First-principles data

At the LDA level, monoclinic (P21/c) ZrO2 with Mg on 3.12% of the cation sites and compensating vacancies on 1.56% of the O sites (stress-free, one quasi-random Zr31MgO63 cell) (remark: not checked against measurements) shows a mean optical dielectric constant of 5.21.
At the HSE06 level, Ti migration by the vacancy mechanism in HfO2 [Pca21] (path: the lowest for long-range travel along one line, on Hf's site, paired with a vacancy of Hf, charge -4) (remark: a rival form or path lies close; not checked against measurements) shows an activation volume for migration (positive when the barrier increases with pressure) of -3.4 Å^3, a slope of migration energy vs. tensile biaxial strain in the (001) plane of 104 meV/% and a change in migration barrier per unit tensile strain, uniaxial stress along [100] of 13 meV/%.